Calculated properties

Q: What does PET-OMat-S (machine-learned potential) give for BiNbTi₅Zr (Amm2, No. 38) (remark: doubtful: the cell and its end members may not have kept one structure)?
A: The energy of mixing from Ti6NbBi and Zr6NbBi in the Amm2 structure is -0.872 meV/atom.